Simulation summary

Compound & Symmetry & Theory & Result \\
\hline
Y2Co2In & Immm & r²SCAN & relative change in magnetic moment per unit volumetric strain, (dM/M)/(dV/V) 1.53; bulk modulus −V(∂P/∂V) 70.7 GPa \\
WNb3Ta2 & No. 65 & r²SCAN & CIELAB lightness 77; CIE 1976 a* coordinate 0.00; b* (CIELAB color) 0.00; CIE 1976 a,b chroma 1 \\